Simulation summary

Compound; Symmetry; Case; Functional; Remark; Surface energy [J m⁻²]
hexagonal AsAuC2Ta4; P-6m2, #187; (11-20)-oriented surface, film 8.1 angstroms in thickness; r²SCAN+SOC; doubtful: it includes the strain energy of another functional's geometry; 2.50
trigonal AgCo2; P-3m1, #164; (10-10)-oriented surface, film 9.1 angstroms in thickness; PBEsol; -; 1.40
hexagonal GeHfRh; P-62m, #189; (10-10)-oriented surface, film 11.3 angstroms in thickness; HSE06; doubtful: it includes the strain energy of another functional's geometry; 2.46
orthorhombic CrIn2O8Te; Cmmm, #65; (010)-oriented surface, film 10.3 angstroms in thickness; r²SCAN+rVV10; doubtful: it includes the strain energy of another functional's geometry; 0.92
trigonal BaO6PtTe; P312, #149; (11-20)-oriented surface, film 7.9 angstroms in thickness; r²SCAN; doubtful: the cells may differ in a second way, such as a distortion that only some of them made, so their differences needn't come from the stated change; 1.44
Sr2Pd; I4/mcm; (100) surface, 11.1 Å film; HSE06; doubtful: it includes the strain energy of another functional's geometry; 0.29
trigonal Mo4Nb2W3; P-3m1, #164; (11-20)-oriented surface, film 6.7 angstroms in thickness; r²SCAN; -; 3.20
rhombohedral CoNi2Ru; R-3m, #166; (10-10)-oriented surface, film 4.4 angstroms in thickness; HSE06; doubtful: it includes the strain energy of another functional's geometry; 1.84
orthorhombic Ba2In; Pnma, #62; (010)-oriented surface, film 11.7 angstroms in thickness; r²SCAN; -; 0.45
monoclinic Cu2NiTi; P2_1/m, #11; (010)-oriented surface, film 7.5 angstroms in thickness; r²SCAN+rVV10; -; 2.30
tetragonal Ga3Ti2; P4/m, #83; (110)-oriented surface, film 17.6 angstroms in thickness; r²SCAN+SOC; doubtful: it includes the strain energy of another functional's geometry; 2.11
orthorhombic CeSe3Yb; Cmcm, #63; (100)-oriented surface, film 8.0 angstroms in thickness; PBEsol; -; 0.81
hexagonal MnSn2Y6; P-62m, #189; (10-10)-oriented surface, film 14.0 angstroms in thickness; optB88-vdW; doubtful: it includes the strain energy of another functional's geometry; 1.19
tetragonal Fe4Ge2Lu; P4_2/mnm, #136; (100)-oriented surface, film 3.5 angstroms in thickness; PBEsol; -; 2.09
tetragonal Pt2PuSi2; P4/nmm, #129; (100)-oriented surface, film 6.3 angstroms in thickness; SOGGA; "not the ground state; doubtful: it includes the strain energy of another functional's geometry"; 1.72
hexagonal IrLa; P6_3/mmc, #194; (10-10)-oriented surface, film 7.7 angstroms in thickness; r²SCAN; -; 0.97
thortveitite-type Ge2O7Sc2; -; (110)-oriented surface, film 5.1 angstroms in thickness; r²SCAN; -; 1.05
trigonal Cu3Ga2Pd4; P-3m1, #164; (10-10)-oriented surface, film 10.9 angstroms in thickness; HSE06; doubtful: it includes the strain energy of another functional's geometry; 1.55
NiAs-type SeTi; -; (11-20)-oriented surface, film 10.1 angstroms in thickness; HSE06; doubtful: it includes the strain energy of another functional's geometry; 0.89
ZrS; P4/nmm; (100) surface, 16.1 Å film; MS1; doubtful: it includes the strain energy of another functional's geometry; 1.13
Ta4CN; C2/m; (010) surface, 4.6 Å film; HISS; doubtful: it includes the strain energy of another functional's geometry; 3.55
tetragonal GdPt2Si2; P4/nmm, #129; (100)-oriented surface, film 8.3 angstroms in thickness; HSE06; doubtful: it includes the strain energy of another functional's geometry; 1.40
tetragonal CoNi2V3; P4/mmm, #123; (110)-oriented surface, film 5.3 angstroms in thickness; PBEsol; -; 2.96
orthorhombic AsIn3S2; Immm, #71; (001)-oriented surface, film 11.9 angstroms in thickness; LDA; doubtful: it includes the strain energy of another functional's geometry; 0.67